{"compound": "elementary step CHCHCHCHCH* + O* → CHCHCCHCH* + OH* on Rh(100)", "method": "rev-vdW-DF2", "C-H bond length in the transition state (breaking bond) [Å]": 1.49, "H···O distance in the TS geometry (bond making) [Å]": 1.40, "imaginary frequency of the transition state (magnitude, rigid slab) [cm-1]": 1560, "Bader charge on the adsorbate in the transition state (net) [e]": -1.16, "E_ZPE(TS) − E_ZPE(IS) [eV]": -0.12}
{"compound": "the reaction cyclo[CH2CH2CHCHCH]* → CpH* + H* on Si-terminated Mo5Si3(110)", "method": "rev-vdW-DF2", "C-H bond length in the transition state (breaking bond) [Å]": 1.53, "imaginary frequency of the transition state (magnitude, rigid slab) [cm-1]": 782, "Bader charge on the adsorbate in the transition state (net) [e]": -1.52, "E_ZPE(TS) − E_ZPE(IS) [eV]": -0.14}
{"compound": "surface reaction CH2CHCC_ads → CHCHCC_ads + H_ads on C54-type TiSi2(131) terminated by both Si and Ti atoms (axis convention a < b < c)", "method": "rev-vdW-DF2", "C-H bond length in the transition state (breaking bond) [Å]": 1.53, "imaginary frequency of the transition state (magnitude, rigid slab) [cm-1]": 812, "Bader charge on the adsorbate in the transition state (net) [e]": -2.98, "E_ZPE(TS) − E_ZPE(IS) [eV]": -0.14}
{"compound": "elementary step Ir(CH2CHCHCH2)* + O* → Ir(CH2CHCHCH)* + OH* on Ir(100)", "method": "rev-vdW-DF2", "C-H bond length in the transition state (breaking bond) [Å]": 1.43, "H···O distance in the TS geometry (bond making) [Å]": 1.16, "imaginary frequency of the transition state (magnitude, rigid slab) [cm-1]": 1098, "Bader charge on the adsorbate in the transition state (net) [e]": -0.63, "E_ZPE(TS) − E_ZPE(IS) [eV]": -0.19}
{"compound": "CH3(ads) → CH2(ads) + H(ads) on Mo(321) (CH3 precoverage 7.2 nm⁻²)", "system": "1.11 nm² surface supercell", "method": "rev-vdW-DF2", "remark": "the search may have missed a lower arrangement of the layer", "C-H bond length in the transition state (breaking bond) [Å]": 1.67, "imaginary frequency of the transition state (magnitude, rigid slab) [cm-1]": 718, "Bader charge on the adsorbate in the transition state (net) [e]": -0.91, "E_ZPE(TS) − E_ZPE(IS) [eV]": -0.18}
{"compound": "CH3CH2CHC* → CH3CHCHC* + H* on Al/Ru-terminated RuAl(110)", "method": "rev-vdW-DF2", "C-H bond length in the transition state (breaking bond) [Å]": 1.33, "imaginary frequency of the transition state (magnitude, rigid slab) [cm-1]": 261, "Bader charge on the adsorbate in the transition state (net) [e]": -0.85, "E_ZPE(TS) − E_ZPE(IS) [eV]": -0.12}
{"compound": "hydrogen loss from adsorbed cyclo[CCH2CH2CHCHCH2CH2CH] forming cyclo[CCH2CHCHCHCH2CH2CH]* and H* on Al/Cu-terminated θ-CuAl2(101)", "method": "rev-vdW-DF2", "C-H bond length in the transition state (breaking bond) [Å]": 1.61, "imaginary frequency of the transition state (magnitude, rigid slab) [cm-1]": 889, "Bader charge on the adsorbate in the transition state (net) [e]": -1.50, "E_ZPE(TS) − E_ZPE(IS) [eV]": -0.19}
{"compound": "the reaction Co(acac)3* → Co(CH3C(O)CHC(CH2)O)(acac)2* + H* on Co/Si-terminated CoSi(100) precovered with 2.6 CH3 per nm²", "system": "1.56 nm² cell, acac: acetylacetonate", "method": "rev-vdW-DF2", "C-H bond length in the transition state (breaking bond) [Å]": 1.66, "imaginary frequency of the transition state (magnitude, rigid slab) [cm-1]": 628, "Bader charge on the adsorbate in the transition state (net) [e]": -1.21, "E_ZPE(TS) − E_ZPE(IS) [eV]": -0.11}